We ran r2SCAN+D3(BJ) on a (110)-oriented surface of fluorite cadmium fluoride (thickness t = 21.0 Å) and found that its surface energy per unit area is 0.82 J/m².

When a (100)-oriented surface of ordered Sn$_{0.5}$Ge$_{0.5}$O$_{2}$ in Cmmm, orthorhombic (thickness t = 12.9 Å) is calculated with PBE+D3(BJ) (remark: doubtful: it includes the strain energy of another functional's geometry), the surface energy per unit area is 1.28 J/m².

When a (100)-oriented surface of Al$_{2}$NiTi in I4/mmm, tetragonal (thickness t = 6.5 Å) is calculated with MEAM (force field), the surface energy per unit area is 1.30 J/m².

We ran WC on a (11-20)-oriented surface of AuPt in P-6m2, hexagonal (thickness t = 5.6 Å) (remark: doubtful: it includes the strain energy of another functional's geometry) and found that its surface energy per unit area is 1.86 J/m².

When the (10-10) surface of AgPd2AuSn2 in P-3m1 (12.1 Å film) is calculated with DFT-r2SCAN (remark: doubtful: it includes the strain energy of another functional's geometry), the surface energy per unit area is 0.80 J/m².

Measurements on TiO2 (rutile, P42/mnm) find a mean surface energy of 2.2 J/m² (surface enthalpy). We ran Buckingham (force field) on a (110)-oriented surface of titanium dioxide-B (thickness t = 7.2 Å) and found that its surface energy per unit area is 1.14 J/m².

When a (111)-oriented surface of Cu3Au-type MnPt$_{3}$ (thickness t = 9.1 Å) is calculated with DFT-PBE, the surface energy per unit area is 1.65 J/m².

We ran DFT-PBEsol on a (001)-oriented surface of Al$_{9}$Rh$_{2}$ in P2$_{1}$/c, monoclinic (thickness t = 8.6 Å) and found that its surface energy per unit area is 1.73 J/m².

Measurements on the (111) surface of BaF2 (Fm-3m) find a surface energy of 0.28 J/m² (single crystal, (111) face, low temperature, cleavage). We ran SevenNet-0 (machine-learned potential) on the (111) surface of cubic BaF2 in Fm-3m (7.2 Å film) and found that its surface energy per unit area is 0.30 J/m².

We ran DFT-r2SCAN on the (100) surface of Pd2GeSi in Pmn21 (6.9 Å film) (remark: doubtful: it includes the strain energy of another functional's geometry) and found that its surface energy per unit area is 1.25 J/m².

We ran DFT (LDA) on a (110)-oriented surface of B2 nickel monoaluminide in Pm-3m, cubic (thickness t = 10.2 Å) (remark: doubtful: it includes the strain energy of another functional's geometry) and found that its surface energy per unit area is 2.10 J/m².

When a (11-20)-oriented surface of FeMnNi in P3m1, trigonal (thickness t = 3.7 Å) is calculated with SevenNet-l3i5 (machine-learned potential), the surface energy per unit area is 2.20 J/m².

We ran DFT-PBE on a (0001)-oriented surface of hexagonal tungsten disilicide (thickness t = 4.4 Å) and found that its surface energy per unit area is 2.07 J/m².

When a (110)-oriented surface of GePb in F-43m, cubic (thickness t = 11.4 Å) is calculated with DFT (LDA) (remark: doubtful: it includes the strain energy of another functional's geometry), the surface energy per unit area is 0.70 J/m².

We ran PET-OMat-S (machine-learned potential) on a (100)-oriented surface of BiGaIrNi in Pmn2$_{1}$, orthorhombic (thickness t = 3.9 Å) and found that its surface energy per unit area is 0.70 J/m².

When the (010) surface of IrPtO4 in Cmmm (6.5 Å film) is calculated with DFT-PBE, the surface energy per unit area is 1.23 J/m².

When the (001) surface of monoclinic HfO2 in P21/c (10.3 Å film) is calculated with DFT-PBE (remark: doubtful: it includes the strain energy of another functional's geometry), the surface energy per unit area is 1.38 J/m².

We ran PW91 on the (110) surface of chalcopyrite CuGaSe2 in I-42d (7.9 Å film) (remark: doubtful: it includes the strain energy of another functional's geometry) and found that its surface energy per unit area is 0.41 J/m².

When a (11-20)-oriented surface of AlCu in P-6m2, hexagonal (thickness t = 9.7 Å) is calculated with DFT (LDA) (remark: doubtful: it includes the strain energy of another functional's geometry), the surface energy per unit area is 1.30 J/m².

We ran MACE-MPA-0 (machine-learned potential) on a (010)-oriented surface of Cu$_{3}$In$_{2}$O$_{6}$Sc in C2/m, monoclinic (thickness t = 14.8 Å) and found that its surface energy per unit area is 0.86 J/m².

We ran rVV10 on a (11-20)-oriented surface of CdPbSSe in P3m1, trigonal (thickness t = 4.1 Å) (remark: doubtful: it includes the strain energy of another functional's geometry) and found that its surface energy per unit area is 0.45 J/m².

We ran DFT-PBE on a (100)-oriented surface of C$_{3}$N$_{3}$Nb$_{4}$V$_{2}$ in C2/m, monoclinic (thickness t = 9.1 Å) (remark: doubtful: it includes the strain energy of another functional's geometry) and found that its surface energy per unit area is 2.27 J/m².

We ran DFT (LDA) on a (100)-oriented surface of O$_{6}$SnSr$_{2}$Ti in I4/m, tetragonal (thickness t = 11.2 Å) (remark: doubtful: it includes the strain energy of another functional's geometry) and found that its surface energy per unit area is 1.31 J/m².

We ran rSCAN on a (10-10)-oriented surface of wurtzite indium nitride (thickness t = 15.5 Å) (remark: doubtful: it includes the strain energy of another functional's geometry) and found that its surface energy per unit area is 1.39 J/m².